DFT results

At the r2SCAN+rVV10 level, initially bare a-InGaZnO4 after replacement of 6.0 O/nm² with Br (2 Br per O replaced) (cell area 1.16 nm²) (remark: a rebuilt layer, which a real surface needn't reach; one patch of a glass that a learned potential made) shows an initial mean Bader charge on lifted surface Zn with 2 bonds to added Br of 1.28 e, a mean Bader charge on the modified surface, lifted Zn bonded to 2 added Br of 1.21 e, an average length on the unmodified surface of the back bonds to O that stay intact, for surface Zn later lifted and bonded to 2 added Br of 1.825 Å and an average post-modification Zn–O bond distance over the unbroken backbonds of lifted surface Zn coordinated to 2 added Br of 1.937 Å.
At the detailed balance with unit sticking on r2SCAN+rVV10//rev-vdW-DF2 level, [CH3][N]1[SiH]2[N]([CH3])[C]12[CH3] adsorbed on Ir(111) (remark: the same calculation in rev-vdW-DF2 missed its lab check on binding energies; a pose with a barely broken bond is lower; some starts fell apart, so it may be short-lived) shows a log10 k_des (s⁻¹) at 200 °C of -27.3, a log10 k_des (s⁻¹) at 300 °C of -18.8 and a log10 k_des (s⁻¹) at 400 °C of -12.9.
At the r2SCAN ΔSCF on r2SCAN+rVV10 geometries level, a surface O atom (bonded to 2 Si, and to Hf of the adsorbate; 0.6 Å below the adsorbate-free surface's top heavy atom) beside intact adsorbed HfCp(NMe2)3 on dried non-crystalline SiO2 with strained, surface-exposed Si and free OH at an areal density of 1.4 nm⁻² (at a coverage of 0.69/nm²) (remark: its lab check passed, but had no case like this; one small patch, and a learned potential made the glass; the surface is metastable, as it has a lower form; partly dissociated, with a bond stretched by over 18%) shows an O 1s BE (vs. E_vac of the adsorbate-free surface, one-point calibration to experiment) of 537.02 eV, a ΔBE(O 1s) vs. the substrate peak of -1.15 eV, an initial-state term of ΔE_B(O 1s) relative to the substrate line of -0.21 eV and a ΔBE_final(O 1s) vs. substrate peak of -0.94 eV.
According to HSE06, the Cu_Hf defect in monoclinic hafnium oxide (total magnetic moment 2 μB for q = -1 and 1 μB for q = -2, metastable configuration at q = -1) has a mass-weighted lattice relaxation ΔQ between the -1 and -2 charge states of 3.41 amu^½ Å and a maximum atomic displacement between charge states -1 and -2 of 0.18 Å.
At the HSE06 level, Au on Si's site next to interstitial H in diamond cubic Si [Fd-3m] (net spin 2 μB at charge 0 and 1 μB at charge -1) (remark: the spin is unsure; such energies were too low in their lab check) shows a photon energy of vertical emission on electron capture at charge 0, if radiative of 0.34 eV, a vertical defect-to-conduction-band transition energy, initial charge -1 of 0.70 eV, a vertical PL energy, valence band hole captured by the defect at q = -1 of 0.44 eV and a vertical valence-band-to-defect transition energy, initial charge 0 of 0.80 eV.
According to LAK on r2SCAN geometries, P-4m2 Si3Ge containing P_Ge substitutional defects at 1.9×10²⁰ cm⁻³ (1.56% of all Ge sites) (ordered alloy, periodically repeated neutral dopants, lattice constants fixed at the undoped r2SCAN values, no SOC) (remark: not checked against measurements) has a ratio of free-electron concentration to dopant concentration of 1.
At the transition-state theory on r2SCAN+rVV10 level, the reaction Ru(EtCp)2 → C14H17Ru* + H* (by C-H scission; Ru(EtCp)2 = bis(ethylcyclopentadienyl)ruthenium) at a full inhibitor layer of butanal (bound by butanal → C4H7O* + ½ H2; 5.9 per nm²), less one molecule per cell, on clean (110) surface of molybdenum (A = 1.54 nm², P = 10 Pa) (remark: not checked against measurements; assumes that the H is carried off; with estimated vibrations) shows a log₁₀ of the net reaction rate per surface site (s⁻¹) at 150 °C, side reactions ignored of -13.2, a log₁₀ of the net reaction rate per surface site (s⁻¹) at 250 °C, side reactions ignored of -10.9 and a log₁₀ of the net reaction rate per surface site (s⁻¹) at 350 °C, side reactions ignored of -9.4.
According to r2SCAN, an O atom (neighbours Ga at 1.85 Å (which has 4 O), Ga at 1.92 Å (4 O), Ga at 1.99 Å (4 O); 2.22 Å from the defect) at an O vacancy (charge +2; the missing O was bonded to 4 Ga; nearest metals Ga at 1.9 Å, Ga at 2.1 Å, Ga at 2.2 Å, Ga at 2.4 Å and Ga at 3.6 Å) in gallium zinc oxide (amorphous, 5 Ga per 1 Zn) (remark: such values missed their lab check; a learned potential made the glass) has a ¹⁷O quadrupole coupling constant (C_Q) of 6.36 MHz and an asymmetry parameter of the nuclear quadrupole interaction of 0.65.
According to ωB97M-V//r2SCAN+rVV10, the reaction N-H* + Hf(NMe2)4 → N-Hf(NMe2)3* + HNMe2 (first ligand exchange) on beta-Si3N4 (10-10) surface, 4.5 NH2/nm² + 4.5 NH/nm² (surface supercell of 1.32 nm²) (remark: not checked against measurements) has a ΔE_ads before reaction (negative if bound) of -1.29 eV, a net reaction energy including product desorption, from separated reactants to separated products of -0.92 eV, an energy of the separated products relative to the separated reactants, at the best site found of -1.22 eV, an energy of reaction from isolated reactants to adsorbed products, before any product desorbs of -1.73 eV and a desorption energy of the gas-phase product of 0.80 eV.
According to transition-state theory on optB88-vdW//r2SCAN+rVV10, Mo(C6H6)2 adsorbed on a full inhibitor layer of bis(dimethylamino)dimethylsilane (bound by SiMe2(NMe2)2 → SiC4H12N* + C2H6N*; 1.3 per nm²) on bare W(110) (1.48 nm² cell) (remark: not checked against measurements; a structure isn't fully relaxed; with estimated vibrations) has an activation energy of non-dissociative desorption at 250 °C (Arrhenius) of 0.61 eV, a base-10 logarithm of the rate constant for desorption of the intact molecule in s⁻¹ at 150 °C of 9.2, a base-10 logarithm of the rate constant for desorption of the intact molecule in s⁻¹ at 250 °C of 10.6 and a base-10 logarithm of the rate constant for desorption of the intact molecule in s⁻¹ at 350 °C of 11.5.
According to rev-vdW-DF2, the conversion of adsorbed C2H5 and adsorbed oxygen into adsorbed CH3CH and adsorbed OH on Ru(10-11) (remark: not checked against measurements) has a reaction energy relative to isolated adsorbed species, without coadsorbate interactions of 0.09 eV.
According to PBEsol ΔSCF on r2SCAN+rVV10 geometries, a Cl atom (in Cl5Si2; bonded to Si, and to Al of the surface; Cl-Si 2.20 Å, Cl-surface Al 2.51 Å; one of 2 alike) of reacted Si2Cl6 (split into Cl5Si2 (on Al and O) and Cl (on Al)) on clean α-Al2O3(0001) surface (at a coverage of 0.73/nm²) (remark: its lab check passed, but had no case like this; other products may be lower) has a Cl 2p3/2 BE (vs. E_vac of the adsorbate-free surface, one-point calibration to experiment) of 204.34 eV.
According to optB88-vdW//rev-vdW-DF2, the reaction 8/3 CoAl(s) + Co(CO)4(g) → 4/3 Al2O3(s) + 11/3 Co(s) + 4 C(s) (remark: this method missed its lab check, putting depositions too far uphill) has an electronic reaction energy ΔE_r of -13.79 eV, a free energy change of the reaction at 200 °C, 1 bar of each gas of -11.92 eV, a free energy change of the reaction at 300 °C, 1 bar of each gas of -11.55 eV and a free energy change of the reaction at 400 °C, 1 bar of each gas of -11.17 eV.
According to r2SCAN + Boltzmann transport with a constant mean free path, orthorhombic Pd3Be [Cmcm, no. 63] (r2SCAN-relaxed structure, a < c < b) (remark: this method missed its lab check) has a normal Hall coefficient at 295 K (low field along a, negative for n-type conduction) of -1.73 ×10⁻¹⁰ m³/C, a low-field ordinary Hall constant at 295 K for a field applied along the b direction (positive if hole-like) of -2.02 ×10⁻¹⁰ m³/C, a low-field ordinary Hall coefficient R_H at 295 K for B ∥ c of -1.36 ×10⁻¹⁰ m³/C and a directionally averaged low-field Hall coefficient R_0 at T = 295 K of -1.71 ×10⁻¹⁰ m³/C.
At the CCSD(T)//ωB97X-D3(BJ) level, gaseous CrBr4 (name: chromium tetrabromide) (remark: not checked against measurements; a large triples correction; a ground state's spin is unsure; spin-contaminated) shows an adiabatic ionization potential of 9.48 eV.
According to r2SCAN, the Tc_Si defect in 4H-silicon carbide (lowest-energy configuration for each charge state) (remark: not checked against measurements) has a minimum eigenvalue of the elastic dipole tensor P(q = +1), electron chemical potential at the VBM (positive for a defect that expands the host) of 3.2 eV, a P_2 (principal elastic dipole components ordered P_1 ≤ P_2 ≤ P_3, positive = expansive), q = +1, E_F = E_VBM of 10.0 eV and a largest eigenvalue of the defect force-dipole tensor at charge +1, with the Fermi level at the valence band edge (positive when the defect expands the lattice) of 10.0 eV.
At the r2SCAN+rVV10 level, HfCp(NMe2)3 adsorbed on Co(0001), with a full layer of H in fcc hollows (intact molecule, surface coverage 1.19 nm^-2) shows a Q_Bader(adsorbate), net of 0.05 e, a change in work function on adsorption (ΔΦ) of -0.56 eV and an absolute net spin population of the adsorbate from Hirshfeld analysis of 0.02 Bohr magnetons.
At the r2SCAN+rVV10 level, the Cl_P defect in zinc-blende indium phosphide [F-43m, no. 216] shows a minimum Cl–In interatomic distance in charge state +2 of 2.81 Å, an off-centre displacement of the Cl atom at charge +2 of 0.05 Å, a minimum Cl–In interatomic distance in charge state 0 of 2.57 Å and an off-centre displacement of the Cl atom at charge 0 of 1.14 Å.
At the rev-vdW-DF2 level, the decomposition of adsorbed CH2OH to adsorbed HCHO and adsorbed H on the silicon-terminated (10-11) face of hexagonal MoSi2 (remark: this method missed its lab check; the surface itself rearranges) shows a forward activation barrier from the adsorbed reactant of 0.69 eV.
According to HSE06, the O_Te defect in 2H-molybdenum ditelluride (remark: a further charge may be stable) has a sole stable charge state of 0.00 e.
According to optB88-vdW//rev-vdW-DF2, the reaction Mo(NH2)I4* → Mo(HI)(NH)I3* on Mo/N-terminated β-Mo2N(001) (remark: the same calculation in rev-vdW-DF2 missed its lab check; only an estimate, as no saddle converged) has a forward activation barrier from the adsorbed reactant of 1.68 eV.
At the unimolecular rate theory on r2SCAN-D4//PBE0-D3(BJ) level, gaseous Ir(hfac)(CO)2 (10 Pa in 100 Pa of N2, hfac: hexafluoroacetylacetonate) (remark: the same calculation in ωB97M-V missed its lab check on main-group rates) shows a log10 of the upper limit to the total single-step unimolecular decomposition rate in s⁻¹ at 100 °C of -19.3, a log10 of the upper limit to the total single-step unimolecular decomposition rate in s⁻¹ at 200 °C of -12.3, a log10 of the upper limit to the total single-step unimolecular decomposition rate in s⁻¹ at 300 °C of -7.7, a log10 of the upper limit to the total single-step unimolecular decomposition rate in s⁻¹ at 400 °C of -4.5 and a lower bound on the temperature at which the total one-step unimolecular decomposition rate reaches 0.01 s⁻¹ of 495 °C.
According to scalar-relativistic LDA, a free pair of neutral iron and platinum atoms (lowest electronic state found, unrestricted calculation) (remark: unlike r2SCAN's) has a net number of unpaired electrons at 1.4 Å of 2.
At the ωB97M(2)//PBE0-D3(BJ) level, the gas-phase reaction Ge2H6 → GeH2(GeH3) + H shows a bond strength as the dissociation enthalpy at T = 298 K of 346.9 kJ mol⁻¹.
According to HSE06-D3(BJ)//r2SCAN+rVV10, the reaction InCH3(g) → InCH3* (adsorption of a growth species) on GaP (001) 2x2 with H surface termination (one H on each dimer, 1.18 nm² cell) (remark: its k-points omit Γ, so the gap may be too wide) has a theoretical gap of the thin slab with its surface states (before adsorption) of 2.46 eV, a highest occupied level of the slab (before adsorption, relative to vacuum) of -5.35 eV, a lowest unoccupied level of the slab (before adsorption, relative to vacuum) of -2.90 eV, a theoretical gap of the thin slab with its surface states (with the molecule adsorbed) of 2.04 eV, a highest occupied level of the slab (with the molecule adsorbed, relative to vacuum) of -5.03 eV and a lowest unoccupied level of the slab (with the molecule adsorbed, relative to vacuum) of -2.98 eV.